monoclinic Lu₃HfPd₄ [#8] (+1.6% strain applied along the [001] axis) was studied in DFT-r2SCAN, where its longest Lu bond length in the first coordination shell equals 3.001 Å and its average transverse strain equals -0.622 %.